First-principles data

According to DFT (LDA), BeGeSb$_2$ (R3m, no. 160) has a density of states within about 0.2 eV of the Fermi level of 0.131 states/eV per atom.